Formula; measured; Theory; Remark; Result
YSn₃ contact on GaN(10-10); -; r2SCAN with HSE06 band edges; this method failed its lab check; "electron barrier 1.09 eV; hole barrier 2.06 eV"
P4/nmm PaAs2(001) on I4/mmm Ba2PbO4(001); -; r2SCAN+rVV10; this method failed a lab check: work of separation; work of separation 1.47 J/m²
Y2In on diamond(110); -; r2SCAN with HSE06 band edges; this method failed its lab check; "electron barrier 4.24 eV; hole barrier 1.06 eV"
cubic ZnSe(110) covered by cubic GaAs(110); the interface of GaAs with ZnSe: valence band offset 1 eV (GaAs's edge is the higher, approximate value); r2SCAN+rVV10; -; valence offset (film less substrate) 0.86 eV